DFT results

Crystal & Space group & Case & Theory & Remark & Formation enthalpy [eV/atom] \\
\hline
Bi1 Ca2 Nb1 O6 & C2/m, monoclinic & - & DFT-HSE06 & - & -2.53 \\
Co1 Ge1 Ir1 Mn1 & F$\bar{4}$3m, cubic & - & MS0 & - & -0.47 \\
SrLaPt2P2 & P-3m1 & - & MS-PBEl & - & -1.25 \\
Ti2NbAl5 & I4/mmm & - & r2SCAN+rVV10 & doubtful: it includes the strain energy of another functional's geometry & -0.44 \\
Ag1 Co1 Cu1 Pt1 & Pmm2, orthorhombic & - & DFT-PBEsol & - & 0.16 \\
Pt2 S2 Se1 Te1 & P1, triclinic & ordered, space group P1, 50% unlike pairs & r2SCAN+rVV10 & doubtful: it includes the strain energy of another functional's geometry & -0.43 \\
Ca2 Lu1 O6 W1 & C2/m, monoclinic & - & DFT-r2SCAN & - & -3.09 \\
Ba1 Cs1 P1 & P4/nmm, tetragonal & - & r2SCAN+D4 & - & -0.84 \\
Y4AuAsSe2 & P-1 & - & BEEF-vdW & doubtful: it includes the strain energy of another functional's geometry & -1.46 \\
Al9 Cu4 Ni1 Ru2 & P4mm, tetragonal & - & vdW-DF-C09 & doubtful: it includes the strain energy of another functional's geometry & -0.32 \\
Al6 Co1 Cu2 Ru1 & P3m1, trigonal & - & PET-OMat-S (machine-learned potential) & - & -0.40 \\
Ag1 Ni1 Rh1 Ti3 & Amm2, orthorhombic & - & DFT-r2SCAN & - & -0.29 \\